{"compound": "In₃La₂N₅", "space_group": "P2₁, no. 4", "method": "r2SCAN", "formation energy [eV/atom]": -0.64}
{"compound": "MoScO₂", "space_group": "P1̄, no. 2", "method": "r2SCAN", "largest atomic moment [μB]": 1.32}
{"compound": "SnGe₂Sb", "space_group": "R3̄m, no. 166", "method": "r²SCAN+rVV10", "volume [Å³/atom]": 28.5}
{"compound": "CaNaSb", "space_group": "P6̄2m, no. 189", "method": "the RPA on a second structure type (on r²SCAN's orbitals)", "relative energy of the ZrBeSi-type form by the RPA [meV per atom]": 7}
{"compound": "TiSi2N4", "space_group": "Pnma", "method": "r2SCAN", "volume [Å³/atom]": 10.9}
{"compound": "AlMgSr₂N₃", "space_group": "Pc, no. 7", "method": "r2SCAN", "volume [Å³/atom]": 19.1}
{"compound": "Mo₂PtCuS₆", "space_group": "C2/m, no. 12", "method": "r²SCAN+rVV10", "remark": "the magnetic order is undecided", "magnetic moment [μB/atom]": 0.00}
{"compound": "WZn₂O₄", "space_group": "R3m, no. 160", "system": "non-spin-polarized", "method": "r2SCAN", "volume [Å³/atom]": 11.6}
{"compound": "MoFe₁₂Bi₁₄O₄₂", "space_group": "C2, no. 5", "method": "HSE06", "computed band gap [eV]": 2.64}
{"compound": "Co₁₅CrSc₈", "space_group": "R3̄m, no. 166", "system": "non-spin-polarized", "method": "r2SCAN", "formation energy [eV/atom]": -0.10}
{"compound": "Au₄TiLa₂O₂", "space_group": "I4/mmm, no. 139", "method": "r²SCAN+rVV10", "largest atomic moment [μB]": 0.58, "magnetisation [T]": 0.00, "size of the spin polarisation at Fermi level [%]": 0.00, "lead of parallel spins over the best other order [meV per magnetic atom]": -10}
{"compound": "AgCuFe2Se4", "space_group": "I-4", "method": "HSE06", "largest atomic moment [μB]": 3.73, "magnetisation [T]": 0.00}
{"compound": "alpha-Fe₂O₃", "method": "r²SCANh", "computed band gap [eV]": 2.86, "measured": "band gap 2.2 eV (α, pure)"}
{"compound": "V₂Ni₂O₇", "space_group": "C2/c, no. 15", "method": "r²SCAN+U", "formation energy [eV/atom]": -1.95}
{"compound": "MnNb₃C", "space_group": "Cm, no. 8", "method": "r2SCAN", "largest atomic moment [μB]": 3.89, "magnetisation [T]": 0.51, "size of the spin polarisation at Fermi level [%]": 1}
{"compound": "VPaBa₂O₆", "space_group": "Fm3̄m, no. 225", "method": "r2SCAN", "bulk modulus [GPa]": 145, "shear modulus [GPa]": 69, "Young's modulus [GPa]": 178}